[DFT (r2SCAN)] Sc2Ni2Sn (space group P4/mbm), (100) surface, 7.1 Å film (remark: doubtful: it includes the strain energy of another functional's geometry): surface energy σ = 1.55 J/m^2
[DFT-PBEsol] titanium hafnium niobium carbide (TiHf2NbC4) (space group #12), (010) surface plane, 7.9 Å slab: surface energy σ = 3.71 J/m^2
[DFT (LDA)] ordered PbTe0.5S0.5 (space group #123), (110) surface plane, 6.3 Å slab (remark: doubtful: it includes the strain energy of another functional's geometry): surface energy σ = 0.20 J/m^2
[DFT (LDA)] ordered Hf0.5Zr0.5As2 (space group #31), (100) surface plane, 5.5 Å slab: surface energy σ = 1.58 J/m^2
[DFT-PBEsol] awaruite (Ni3Fe), (111) surface plane, 4.0 Å slab: surface energy σ = 2.37 J/m^2
[DFT-PBE] β-Sn3N4, (0001) surface plane, 3.4 Å slab (remark: doubtful: it includes the strain energy of another functional's geometry): surface energy σ = 0.82 J/m^2
[PET-OMat-S (machine-learned potential)] TaNbAsP (space group #44), (010) surface plane, 6.8 Å slab: surface energy σ = 2.38 J/m^2
[DFT-PBE] hafnium oxide (Hf3O8) (space group #65), (010) surface plane, 11.2 Å slab: surface energy σ = 0.62 J/m^2
[PET-OMAD-S (machine-learned potential)] indium gallium aluminum arsenide (In2Ga2AlAs5) (space group #160), (11-20) surface plane, 8.4 Å slab: surface energy σ = 0.56 J/m^2
[PBE+D3] intermetallic ZnAl2 (space group #71), (001) surface plane, 8.5 Å slab (remark: doubtful: it includes the strain energy of another functional's geometry): surface energy σ = 1.26 J/m^2
[r2SCAN+D3(BJ)] Ga3Sb2P (space group #44), (010) surface plane, 18.7 Å slab: surface energy σ = 0.70 J/m^2
[MACE-MPA-0 (machine-learned potential)] ordered Ga0.25In0.75As (space group #160), (11-20) surface plane, 10.8 Å slab: surface energy σ = 0.47 J/m^2